Computed values

formula & symmetry & system & method & remark & result & expt. \\
\hline
Nb$_{2}$W$_{2}$Mo$_{3}$ & C2/m & - & DFT (PBEsol) & - & heat of formation -0.08 eV atom⁻¹ & - \\
(11$\bar{2}$0)-oriented InSbSnS surface & R3m & 7.1 Å thick & DFT-LDA & doubtful: it includes the strain energy of another functional's geometry & surface energy per unit area 0.42 J/m^2 & - \\
ordered GaTe$_{0.5}$Se$_{0.5}$ & C2/m & nanosheet, 2-layer & r2SCAN+D3(BJ) & - & ionization potential 5.38 eV & - \\
ZrRu & Cmcm & - & HSE06 hybrid DFT & - & heat of formation -0.71 eV atom⁻¹ & ZrRu (Pm-3m): formation enthalpy = -150 kJ/mol (calorimetry) \\
(0001)-oriented Ni$_{3}$AuBi$_{8}$ surface & R$\bar{3}$ & 3.7 Å thick & WC & - & calculated E$_{gap}$ 0.00 eV & - \\
Sc6Zn5Si & Cmmm & (010) surface, 7.0 Å film & HISS & doubtful: it includes the strain energy of another functional's geometry & surface energy per unit area 1.52 J/m^2 & - \\
Sc$_{5}$As$_{4}$Se & I4/m & - & r2SCAN meta-GGA & - & N(E) within ~0.4 eV of E$_{F}$ 0.252 states/eV per atom & - \\
V3Ru & Cmcm & (001) surface, 4.2 Å film & HSE06 hybrid DFT & doubtful: it includes the strain energy of another functional's geometry & surface energy per unit area 3.10 J/m^2 & - \\
Cd$_{5}$ZnSe$_{5}$Te & P3 & neutral point defect Te$_\text{Cd}$ (site 3 of 3), 36-atom host supercell, chemical potentials taken from the elemental phases & HSE06 hybrid DFT & doubtful: it includes the strain energy of another functional's geometry & defect formation enthalpy ΔH$_{f}$ 3.15 eV & - \\
Ag$_{3}$Sn & - & (0001) slab, t ≈ 7 Å, outermost Sn atoms replaced with Bi & r2SCAN+rVV10 & doubtful & N(E) within ~0.2 eV of E$_{F}$ 0.298 states/eV per atom & - \\
TiNb$_{2}$WAl$_{12}$ & Cmm2 & neutral point defect C$_\text{i}$, 48-atom host supercell, chemical potentials taken from the elemental phases & r2SCAN-L & doubtful: it includes the strain energy of another functional's geometry & defect formation enthalpy ΔH$_{f}$ 1.40 eV & - \\
(10$\bar{1}$0)-oriented Sc$_{2}$Pd$_{3}$Al surface & P$\bar{3}$m1 & 7.8 Å thick & PET-OMat-S (machine-learned potential) & - & surface energy per unit area 1.28 J/m^2 & - \\
Sc4In3N7 & Imm2 & Pb substituting for In (site 3 of 3), 1 in 6 & TM & - & calculated maximum gap around the Fermi energy 0.702 eV; calculated energy gap between occupied and unoccupied states 0.000 eV & - \\
Pd2ZrSi2 & I4/mmm & - & HISS & - & N(E) within ~0.4 eV of E$_{F}$ 0.347 states/eV per atom & - \\
CsRb$_{2}$In$_{9}$ & I$\bar{4}$m2 & - & DFT (PBEsol) & - & heat of formation -0.14 eV atom⁻¹ & - \\
K$_{2}$AgAs & Cmcm & point defect Mn$_\text{Ag}$, 25% Mn doping & r2SCANh & - & calculated energy gap between occupied and unoccupied states 0.764 eV; total spin magnetic moment of the cell 4 μ_B; maximum site-projected spin moment 3.985 μ_B & - \\
SbSeCl & C2/m & nanosheet, 4-layer & PBEsol+D3(BJ) & - & electron affinity 5.00 eV & - \\
La$_{2}$Zn$_{7}$Ga & P$\bar{4}$m2 & neutral point defect Vac$_\text{Zn}$ (site 3 of 5), 30-atom host supercell, chemical potentials taken from the elemental phases & DFT (PBEsol) & - & defect formation enthalpy ΔH$_{f}$ 0.99 eV & - \\
BaSiSe$_{3}$ & C2/m & point defect Al$_\text{Si}$, sublattice concentration 1/8 & DFT-LDA & - & calculated maximum gap around the Fermi energy 2.004 eV; calculated energy gap between occupied and unoccupied states 0.000 eV & - \\
BaPb$_{3}$O$_{4}$ & Pm & - & HSE06+D3 & - & average distance between Pb and its 4 nearest neighbours 2.349 Å; average distance between Ba and its 4 nearest neighbours 2.689 Å & - \\
Mn$_{3}$Fe$_{4}$ & I4/mmm & - & r2SCAN meta-GGA & - & net spin moment 1.77 μB per atom & - \\
ZrIn3 & I4/mmm & (100) surface, 6.3 Å film & r2SCAN meta-GGA & doubtful & N(E) within ~0.2 eV of E$_{F}$ 0.736 states/eV per atom & - \\
(1 0 0)-oriented CdSbP surface & C2 & 6.6 Å thick & MS0 & - & ionization potential 4.45 eV & - \\
(1 0 0)-oriented SrLaSi$_{3}$ surface & Cmcm & 9.0 Å thick & DFT (PBEsol) & - & surface energy per unit area 1.15 J/m^2 & - \\
USeO5 & P21/m & sheet, 2 layers & r2SCAN+D3(BJ) & - & mean nearest-neighbour (NN) spacing 1.731 Å; thickness t measured between outermost atomic centres 8.661 Å; mean interlayer distance 5.359 Å & - \\
MgCuAgTiS$_{4}$ & I$\bar{4}$ & - & AM05 & - & orientationally averaged effective hole mass (harmonic average) 1.194 m_e; formation energy referenced to the I$\bar{4}$ phases of MgAg$_{2}$TiS$_{4}$ and MgCu$_{2}$TiS$_{4}$ -1.503 meV atom⁻¹; c$_{11}$ 84.41 GPa; c$_{12}$ 61.20 GPa; c$_{13}$ 64.52 GPa; c$_{33}$ 83.11 GPa & - \\
CeGe2Pd2 & I4/mmm & neutral vacancy on the cerium sublattice, 25-atom cell & DFT (PBEsol) & - & average outward relaxation of the first-neighbor shell around the defect 0.004 Å; maximum host-atom displacement Δr$_{max}$ 0.029 Å & - \\
Cu$_{2}$AgTaSSe$_{3}$ & Cm & - & PET-OMat-S+D3(BJ) (machine-learned potential) & - & transverse elastic wave velocity in the polycrystal 1.698 km/s; elastic-constant Debye temperature T$_{D}$ 197.9 K & - \\
Nb$_{3}$Br$_{8}$ & - & neutral point defect Vac$_\text{Br}$ (site 3 of 4) in a sheet, Br-rich environment, 33 atoms per supercell & r2SCAN meta-GGA & - & defect formation enthalpy ΔH$_{f}$ 3.02 eV & - \\
Ca2Ru3CoGe4 & P-4m2 & Os substituting for Ru (site 1 of 3), 1 in 9 & rev-vdW-DF2 & - & N(E) within ~0.4 eV of E$_{F}$ 0.580 states/eV per atom & - \\
PbSnS$_{2}$ & P2$_{1}$/c & nanosheet, 3-layer & r2SCAN meta-GGA & - & calculated E$_{gap}$ 1.53 eV & bulk PbSnS2 (Pnma): optical gap = 1.05 eV \\
ordered WSe$_{0.5}$Te$_{1.5}$ & P2/m & nanosheet, 2-layer & rVV10 & - & calculated E$_{gap}$ 0.87 eV & - \\